Computed values

According to r2SCAN, an O atom (bonded to 2 In, 1 Ga and 1 Zn; 2.75 Å from the defect) at an O vacancy holding two H (charge 0; as two H on metals; the missing O was bonded to 2 Ga and 1 Zn; nearest metals Ga at 1.9 Å, Zn at 2.1 Å, Ga at 2.5 Å, Ga at 3.1 Å and Zn at 3.4 Å) in InGaZnO$_{4}$ in the amorphous state (remark: not checked against measurements; a learned potential made the glass; with the core hole its sign may differ) has an initial-state O 1s binding-energy shift (relative to its element's mean in the defect-free film) of 0.30 eV and an initial-state O 1s binding-energy shift (relative to the same atom without the defect) of -0.07 eV.